{"compound": "trigonal HMg₈N₆Na₂P₈RbTh₆", "space_group": "P3m1, #156", "method": "r²SCAN+rVV10", "volume [Å³/atom]": 20.4}
{"compound": "(1 0 0) cubic BaO₃Ta surface", "space_group": "Pm-3m, #221", "method": "DFT-r2SCAN", "surface energy [J/m2]": 1.28}
{"compound": "monoclinic MoO₁₂ReSr₂TcTl", "space_group": "C2/c, #15", "method": "DFT-r2SCAN", "density [g/cm³]": 5.62, "energy above competing phases [meV/atom]": 9}
{"compound": "ZnV2O6", "space_group": "Cmce", "method": "DFT-r2SCAN", "density [g/cm³]": 3.78, "energy above competing phases [meV/atom]": 17, "cohesive energy [eV/atom]": 5.41, "measured": "ZnV2O6 (C2): density = 4.38 g/cm³ (single crystal, X-ray density)"}
{"compound": "hexagonal CsPSn", "space_group": "P6₃mc, #186", "method": "DFT-HSE06", "calculated band gap [eV]": 1.03}
{"compound": "rhombohedral Bi₆CdPb₂Te₂₄Y₇", "space_group": "R3m, #160", "method": "r²SCAN+rVV10", "net magnetic moment [μB/atom]": 0.00}
{"compound": "monoclinic CaTe₃", "space_group": "C2/m, #12", "method": "r²SCAN+rVV10", "volume [Å³/atom]": 34.6}
{"compound": "monoclinic Ag₁₂AuF₇₂V₁₁", "space_group": "P2/m, #10", "method": "DFT-r2SCAN", "density [g/cm³]": 3.99, "energy above competing phases [meV/atom]": 13, "cohesive energy [eV/atom]": 4.02}
{"compound": "CdI2-type hafnium diselenide", "method": "r²SCAN+D4", "formation energy [eV/atom]": -1.55}
{"compound": "Ba2LuSi2O6F3", "space_group": "P4/mmm", "method": "PBEsol, at the ground state's structure", "estimated depth of Ce³⁺'s 5d level below the conduction band [eV]": 0.12}
{"compound": "monoclinic Cs₂Se₃V", "space_group": "C2/m, #12", "method": "DFT-HSE06", "calculated band gap [eV]": 2.28}
{"compound": "Mg5Ta4O15", "space_group": "P1", "method": "DFT-r2SCAN", "net magnetic moment [μB/atom]": 0.00}
{"compound": "LaPdNH2", "space_group": "P4/mmm", "method": "DFT-r2SCAN", "volume [Å³/atom]": 11.6}
{"compound": "tetragonal AsCdRb", "space_group": "P4/nmm, #129", "system": "elements: metals", "method": "r²SCAN+rVV10", "energy of the cheapest swap of two unlike atoms [eV]": 3.31}
{"compound": "tetragonal CsSc₂Te₂", "space_group": "I4/mmm, #139", "system": "face: (0 0 1)", "method": "r²SCAN, with faces that a learned potential relaxed and DFT didn't", "formation energy of a 5 nm particle, from slabs that a learned potential relaxed and DFT didn't [eV per atom]": -0.985}
{"compound": "K6MgSi8", "space_group": "Pa-3", "method": "DFT-HSE06", "volume [Å³/atom]": 34.0}
{"compound": "monoclinic Mo₂S₄Se₂Si", "space_group": "P2₁/c, #14", "method": "DFT-r2SCAN", "formation energy [eV/atom]": -0.81}
{"compound": "Be5Ge2Si3N10", "space_group": "Pna21", "system": "(100) surface", "method": "DFT-r2SCAN", "surface energy [J/m2]": 2.31}
{"compound": "orthorhombic ordered Cu₂Te₂.₅Se₀.₅", "space_group": "Pmmn, #59", "method": "r²SCAN+rVV10", "remark": "with most of the surface rearranged", "elongation of the equilibrium shape": 1.01, "flatness of the equilibrium shape": 1.08, "share of the equilibrium shape on its main form of face [%]": 40, "mean surface energy of the equilibrium shape [J/m²]": 0.42, "formation energy of a 5 nm particle [eV per atom]": 0.068, "sphericity of the equilibrium shape": 0.95}
{"compound": "CrVO4-type indium phosphate", "method": "G0W0 with the Bethe-Salpeter equation (from r²SCAN)", "remark": "estimated for the indirect exciton, with the direct one at 5.53 eV", "calculated optical gap by G0W0 and the Bethe-Salpeter equation [eV]": 5.23, "measured": "band gap = 4.5 eV (orthorhombic)"}
{"compound": "orthorhombic Al₄Ca₇Ge₆", "space_group": "Amm2, #38", "method": "DFT-r2SCAN", "formation energy [eV/atom]": -0.60}
{"compound": "tetragonal Ca₆CoLiO₂₄Se₈", "space_group": "I-4, #82", "method": "r²SCAN+U", "volume [Å³/atom]": 16.0}
{"compound": "Ni5AlGe", "space_group": "P4/mmm", "system": "(001) surface", "method": "DFT-r2SCAN", "work function [eV]": 4.97}
{"compound": "Zn2SbI", "space_group": "I-42d", "method": "r²SCAN+rVV10", "shear modulus [GPa]": 15, "Young's modulus [GPa]": 40}